gaseous Ni(allyl)⁺ (singlet, cation of: (allyl)nickel) was studied in PBE0-D3(BJ)//ωB97X-D3(BJ), where its singlet–triplet splitting ΔE_ST (triplet minus singlet, no ZPE) equals 0.40 eV.

Within B2GP-PLYP-D3(BJ)//ωB97X-D3(BJ), gaseous MoCl4(NMe2)⁺ (singlet, cation of: tetrachloro(dimethylamido)molybdenum) is found to have a singlet–triplet splitting ΔE_ST (triplet minus singlet, no ZPE) of 0.81 eV.

gaseous Zr(MeCp)2(OMe)⁻ (singlet, anion of: methoxobis(methylcyclopentadienyl)zirconium) was studied in r2SCAN-D4//ωB97X-D3(BJ) (remark: more diffuse functions might bind the anion more), where its singlet–triplet splitting ΔE_ST (triplet minus singlet, no ZPE) equals 0.21 eV.

Within B2GP-PLYP-D3(BJ)//ωB97X-D3(BJ), gaseous Ti(OiPr)3⁻ (singlet, anion of: triisopropoxotitanium) is found to have a singlet–triplet splitting ΔE_ST (triplet minus singlet, no ZPE) of 0.28 eV.

Within r2SCAN-D4//ωB97X-D3(BJ), gaseous RuO2(OH)⁺ (singlet, cation of: hydroxodioxoruthenium) is found to have a singlet–triplet splitting ΔE_ST (triplet minus singlet, no ZPE) of 0.06 eV.

Within ωB97M-V//ωB97X-D3(BJ), gaseous FeI(CO)4⁺ (singlet, cation of: tetracarbonyliodoiron) is found to have a singlet–triplet splitting ΔE_ST (triplet minus singlet, no ZPE) of 0.26 eV and a relative electronic energy of the quintet (singlet = 0) of 0.27 eV.

Within r2SCAN-D4//ωB97X-D3(BJ), gaseous Y(EtCp) (name: (ethylcyclopentadienyl)yttrium) (remark: a ground state's spin is unsure) is found to have a singlet–triplet splitting ΔE_ST (triplet minus singlet, no ZPE) of -0.20 eV.

Within PBE0-D3(BJ)//ωB97X-D3(BJ), gaseous TaFCl3⁻ (singlet, anion of: trichlorofluorotantalum) is found to have a singlet–triplet splitting ΔE_ST (triplet minus singlet, no ZPE) of 0.14 eV.

gaseous CrO2Br⁺ (singlet, cation of: bromodioxochromium) was studied in r2SCAN-D4//ωB97X-D3(BJ) (remark: a ground state's spin is unsure), where its singlet–triplet splitting ΔE_ST (triplet minus singlet, no ZPE) equals 1.11 eV.

gaseous HfMe3⁻ (singlet, anion of: trimethylhafnium) was studied in r2SCAN-D4//ωB97X-D3(BJ), where its singlet–triplet splitting ΔE_ST (triplet minus singlet, no ZPE) equals 0.46 eV.

Within B2GP-PLYP-D3(BJ)//ωB97X-D3(BJ), gaseous HfI(NMe2) (name: (dimethylamido)iodohafnium) is found to have a singlet–triplet splitting ΔE_ST (triplet minus singlet, no ZPE) of 0.48 eV.

Within ωB97M-V//ωB97X-D3(BJ), gaseous IrOI (name: iodooxoiridium) (remark: a ground state's spin is unsure; spin-contaminated) is found to have a singlet–triplet splitting ΔE_ST (triplet minus singlet, no ZPE) of 0.02 eV.